gas-phase protolysis Hf(N(CH3)2)3Cp + CH3OH → Hf(N(CH3)2)2(CH3O)Cp + HN(CH3)2; transition-state theory with Eckart tunneling on r²SCAN-D4//ωB97X-D3(BJ) (remark: the same calculation in ωB97M-V missed its lab check on rates; a lower saddle may exist; overstated, as the saddle lies below the reactants); decadic logarithm of the reaction rate constant in cm³ per molecule per second at 100 °C in the high-pressure limit: -12.7; decadic logarithm of the reaction rate constant in cm³ per molecule per second at 200 °C in the high-pressure limit: -13.3; decadic logarithm of the reaction rate constant in cm³ per molecule per second at 300 °C in the high-pressure limit: -13.7; decadic logarithm of the reaction rate constant in cm³ per molecule per second at 400 °C in the high-pressure limit: -13.9
amorphous In-Ga-Zn-O (In:Ga:Zn = 1:2:1), O atom (bonded to 1 In, 1 Ga and 1 Zn; 3.50 Å from the defect) at an O vacancy with one H 3.5 Å away (charge -1; as H on metal; the missing O was bonded to 1 In and 2 Ga; the metals nearest to the vacant site are In at 1.5 Å, Ga at 1.7 Å, In at 2.6 Å, Ga at 2.9 Å and Ga at 3.2 Å); DFT (r2SCAN) (remark: such values missed their lab check; a learned potential made the glass; metals trap two of the electrons, and in HSE06 such forms are almost never as stable as charge +1); C_Q (e²qQ/h) of ¹⁷O: 2.79 MHz; EFG asymmetry parameter η: 0.40
Rh(C2H4)2(a) → Rh(C2H4)(a) + C2H4(a) on the rhodium (100) surface; harmonic transition-state theory on RPBE//rev-vdW-DF2; lg(k_fwd/s⁻¹) at 200 °C: 11.4; lg(k_fwd/s⁻¹) at 300 °C: 11.8; lg(k_fwd/s⁻¹) at 400 °C: 12.0; lg(k_rev/s⁻¹) at 300 °C, site-normalised, unit coverages: 9.9
wurtzite aluminum nitride (P6_3mc), S-vacancy pair (S_N–V_Al), charge 0, spin 1, about Cs symmetry, nucleus: Al with 4 N at 1.88 to 1.89 Å, 1.89 Å from the atom with the most spin, mean of 2 alike; DD-PBE0 on HSE06 geometries (remark: the isotropic part lacks core polarization); ²⁷Al Fermi contact coupling A_iso: -12.7 MHz; ²⁷Al dipolar hyperfine coupling b (A_∥ = a_iso + 2b): 0.62 MHz